Computed values

NH3 on the clean, siloxane-closed (0001) surface of α-quartz SiO2, 0.70 intact molecules per nm² / r2SCAN+rVV10 / deformation energy of the surface 0.09 eV / deformation energy of the adsorbate 0.00 eV / interaction energy of the deformed adsorbate and surface -0.29 eV / nonlocal dispersion term of the adsorption energy -0.09 eV / zero-point energy change on adsorption 0.05 eV / highest harmonic wavenumber of the adsorbate 3590 cm-1
In-doped Mo(110) (one substitutional dopant, site 4.4 Å below the surface) / rev-vdW-DF2 (remark: this method missed its lab check on pure metals) / substitution energy (In taken from gaseous InH3 minus 3/2 H2, Mo returned to solid Mo) -1.10 eV